Simulation summary

Compound & Space group & Case & experimental value & Method & Remark & Result \\
\hline
Ca3Ag3As2P & P-62m & - & - & SevenNet-0 (machine-learned potential) & - & E_f -0.76 eV/atom \\
Fe2Co3Pt3 & P-4m2 & Cu incorporated on the Fe sublattice (next to 8 Co and 4 Pt), 25% Cu-doped & - & RPBE & - & density of states within about 0.4 eV of the Fermi energy 0.932 states/eV per atom; spin polarisation in the vicinity of the Fermi level -47.43 %; total spin magnetic moment of the cell 21.44 μ_B; highest spin magnetic moment among all atomic sites 2.933 μ_B \\
ScInN2 & P4/mmm & (110) surface, 4.6 Å film & - & DFT-LDA & doubtful: it includes the strain energy of another functional's geometry & surface energy per unit area 1.19 J m-2 \\
ZnWO4(001) & P2/c & 4.9 Å thick film & - & HSE06@PBE & - & computed energy gap 5.84 eV \\
Mn & Fm-3m & Co at a substitutional site, site fraction 1/27 & - & PET-OMat-S (machine-learned potential) & - & substitutional energy -0.11 eV \\
GeSi2N4 & Pm & C incorporated on the N sublattice (site 4 of 8), 12.5% C-doped & - & LAK & - & total spin magnetic moment of the cell 1 μ_B; highest spin magnetic moment among all atomic sites 0.401 μ_B \\
hexagonal Na3P & P63/mmc & (0001) surface, 13.2 Å film & - & DFT (PBEsol) & - & E_vac − E_VBM 2.66 eV \\
HfTaC2 & R-3m & Y incorporated on the Hf sublattice, site fraction 1/7 & - & DFT-LDA & doubtful & substitutional energy 1.41 eV \\
cubic diamond (C) & - & N at a substitutional site, 1.85% N-doped & - & DFT (PBEsol) & - & cell length a 3.558 Å; ⟨dNN⟩ (dopant site, 4-fold coordination) 1.589 Å; volumetric strain based on volume per atom 0.316 % \\
ordered W0.5Mo0.5Te2 & Cm & 2D sheet, 3 monolayers & - & HSEsol & doubtful & E_vac − E_CBM 3.77 eV \\
WC-type NbN(11-20) & P-6m2 & 5.9 Å thick film & - & PW91 & doubtful: it includes the strain energy of another functional's geometry & surface energy per unit area 2.99 J m-2 \\
In8O11N & P1 & far pair & - & DFT-LDA & doubtful: the cells may differ in a second way, such as a distortion that only some of them made, so their differences needn't come from the stated change & pair binding energy (negative = bound) 0.057 eV \\
CaC2 & I4/mmm & (001) surface, 15.8 Å film & - & DFT (PBEsol) & - & E_vac − E_CBM 4.77 eV \\
Cu2MnSn & Ama2 & (100) surface, 6.4 Å film & - & DFT (PBE) & not the ground state; doubtful: it includes the strain energy of another functional's geometry & surface energy per unit area 1.01 J m-2 \\
ordered ZnSe0.5Te0.5 & P3m1 & neutral Se self-interstitial, vs. pure elements, 36 atoms/cell & - & DFT-LDA & doubtful: it includes the strain energy of another functional's geometry & formation energy 0.81 eV \\
W2AlN & P63/mmc & - & - & DFT (PBEsol) & - & computed energy gap 0.00 eV \\
ordered Co2Si0.5Ge0.5(010) & P21/m & 5.6 Å thick film & - & DFT-LDA & - & density of states within about 0.2 eV of the Fermi energy 1.323 states/eV per atom; spin polarisation in the vicinity of the Fermi level -54.37 %; highest spin magnetic moment among all atomic sites 1.561 μ_B \\
InGa3TeSe3 & P3m1 & neutral Te-on-Ga antisite (site 2 of 3), under +2% of biaxial strain in the (0001) plane (on the ordered crystal's own axes), 32-atom cell, from the pure elements & - & PET-OMAD-S (machine-learned potential) & doubtful: it includes the strain energy of another functional's geometry & formation energy 2.08 eV \\
ordered Sn0.5Si0.5C & P3m1 & - & - & DFT (PBE) & - & cell length a 3.347 Å; length of lattice vector c 22.05 Å \\
15R-ZnS & R3m & - & ZnS (phase not stated): band gap 3.68 eV (bulk, approximate value) & r2SCAN meta-GGA & - & computed maximum gap around the Fermi energy 2.732 eV; computed gap between the highest occupied and lowest unoccupied levels 2.732 eV \\
ordered Ge0.5Si2.5N4 & Pm & Se incorporated on the N sublattice (site 7 of 8), site fraction 1/16 & - & DFT (PBEsol) & - & substitutional energy 6.01 eV \\
ordered Hf0.5Zr0.5O2 & P21/c & - & - & DFT (PBE) & doubtful: it includes the strain energy of another functional's geometry & E_f -3.40 eV/atom \\
ordered Si0.5Ge0.3Sn0.2 & R3m & - & - & DFT (PBE) & - & computed gap between the highest occupied and lowest unoccupied levels 0.000 eV \\
Ga2AlP3 & I-4m2 & neutral O at an interstitial site, periodic cell with 30 atoms & - & DFT (PBEsol) & - & maximum host-atom displacement 0.441 Å \\
YScIn2N4 & Cm & Pb incorporated on the In sublattice (site 1 of 2), 25% Pb-doped & - & r2SCAN meta-GGA & - & cell length a 11.12 Å; b 3.361 Å; length of lattice vector c 5.782 Å; ⟨dNN⟩ (dopant site, 6-fold coordination) 2.468 Å; volumetric strain based on volume per atom 3.408 % \\
Ga3PSb2 & P3m1 & neutral Ga antisite on the Sb site (site 2 of 2), periodic cell with 24 atoms & - & r²SCAN+rVV10 & doubtful & density of states within about 0.4 eV of the Fermi energy 0.169 states/eV per atom \\
SiGe & P-3m1 & (11-20) surface, 5.9 Å film, hydrogen-capped & - & HSE06 hybrid DFT & - & computed direct gap Eg,dir 3.001 eV \\
NbAs2(100) & C2/m & 8.1 Å thick film & - & revPBE & doubtful: it includes the strain energy of another functional's geometry & surface energy per unit area 1.28 J m-2 \\
karrooite (MgTi2O5) & - & (001) facet, 5.1 Å thick film & - & DFT (PBE) & - & ⟨dNN⟩ 1.823 Å; slab thickness between the outermost nuclei 4.138 Å; minimum interatomic distance 1.686 Å \\
α-cristobalite-like CO2 & - & neutral missing C atom, periodic cell with 24 atoms & - & DFT (PBE) & - & average outward breathing displacement of the defect's nearest neighbours 0.129 Å; maximum host-atom displacement 0.176 Å \\
D023 ZrAl3 & I4/mmm & (100) surface, 8.0 Å film & - & r²SCAN+D3(BJ) & - & density of states within about 0.2 eV of the Fermi energy 0.466 states/eV per atom \\
Cs3BrI2 & Cmmm & neutral missing Cs atom (next to 4 Br, 6 Cs and 4 I), vs. pure elements, 24 atoms/cell & - & PBE+D3(BJ) & doubtful: it includes the strain energy of another functional's geometry & formation energy 4.01 eV \\